We ran r2SCAN on stannite Ag2CdGeSe4 and found that its ΔEf is -0.4 eV per atom. When ordered BaS0.25Se0.75 (Pmmm, no. 47) is calculated with LDA (remark: doubtful: it includes the strain energy of another functional's geometry), the ΔEf is -2.1 eV per atom. When BaAgP (P63/mmc, no. 194) is calculated with HSE06 (remark: doubtful: it includes the strain energy of another functional's geometry), the ΔEf is -0.8 eV per atom. We ran PBEsol on KCaI2Br (P1, no. 1) and found that its ΔEf is -1.8 eV per atom. We ran LDA on MgLaNiSi2 (I-4m2, no. 119) and found that its ΔEf is -0.6 eV per atom. We ran r2SCAN on Cd2Hg2SeS2Te (Pm, no. 6) and found that its ΔEf is -0.5 eV per atom. When NaSr2AcTe4 (P2/m, no. 10) is calculated with MS-B86bl, the ΔEf is -1.6 eV per atom. We ran SOGGA11 on In2GaAsSb2 (P-4m2) and found that its ΔEf is 0.0 eV per atom. We ran LDA on Zr3Te (Pm-3n) (remark: doubtful: it includes the strain energy of another functional's geometry) and found that its ΔEf is -0.4 eV per atom. We ran r2SCAN+SOC on Fr2Rb4I5Br (C2/m, no. 12) (remark: doubtful: it includes the strain energy of another functional's geometry) and found that its ΔEf is -1.9 eV per atom. When SrCaSb2O4Cl2 (Amm2, no. 38) is calculated with MACE-MPA-0+D3(BJ) (machine-learned potential), the ΔEf is -2.3 eV per atom. When La2YCl3 (C2/m, no. 12) is calculated with optPBE-vdW, the ΔEf is -1.6 eV per atom. We ran HSE06 on Hf2Zn (I4/mmm, no. 139) (remark: doubtful: it includes the strain energy of another functional's geometry) and found that its ΔEf is -0.2 eV per atom. We ran WC on Sc3GeTe2 (P-3m1, no. 164) and found that its ΔEf is -1.1 eV per atom. We ran AM05 on Ag2MgGeSeTe3 (Cm, no. 8) (remark: doubtful: it includes the strain energy of another functional's geometry) and found that its ΔEf is -0.3 eV per atom. We ran SOGGA on Ta2CN (Amm2, no. 38) and found that its ΔEf is -0.8 eV per atom. We ran r2SCAN on Sr2Bi2O2S3 (C2/m, no. 12) and found that its ΔEf is -1.7 eV per atom. When Hg4STe3 (R3m) is calculated with PBEsol, the ΔEf is -0.1 eV per atom. We ran HSE06 on ordered Sn1.5Si0.5C3 (R3m, no. 160) and found that its ΔEf is 1.1 eV per atom. We ran optB86b-vdW on LiTa3O8 (Cm, no. 8) (remark: doubtful: it includes the strain energy of another functional's geometry) and found that its ΔEf is -2.9 eV per atom. We ran r2SCAN on TaRuIrCo (Pmmm) and found that its ΔEf is -0.4 eV per atom. We ran HSE06 on SrIr2B2 (Fddd, no. 70) and found that its ΔEf is -0.7 eV per atom. We ran PBEsol on YScP2 (R-3m, no. 166) and found that its ΔEf is -1.6 eV per atom. We ran rev-vdW-DF2 on Sn3As4 (P-43m) and found that its ΔEf is 0.0 eV per atom.